compound; case; functional; mean Bader net atomic charge on zinc [e]; mean Bader net atomic charge on yttrium [e]; mean Bader net atomic charge on oxygen [e]
cubic zinc-blende ZnO with Y substituted on 4.17% of the cation sites and 2.08% of the cation sites left vacant for charge compensation; unstressed, disorder represented by a single Zn45Y2O48 quasirandom cell; r2SCAN+rVV10; 1.28; 2.20; -1.29